Simulation summary

wurtzite-type CoO(0001) surface with a bridging OH coverage of 5.7 nm⁻² (model of the native oxide of Co), reaction MoCl5 → MoCl4* + Cl* at a full inhibitor layer of acetylacetone (enol) (bound by Hacac + OH* → C5H7O2* + H2O; 2.8 per nm²), less one molecule per cell,, simulation cell cross-section 1.40 nm² by HSE06-D3(BJ)//r2SCAN+rVV10 (remark: not checked against measurements; a product has no bond to the surface, and might desorb; a surface atom is drawn up, over an unknown barrier) → reaction energy with the products still adsorbed, referenced to the separated reactants -3.90 eV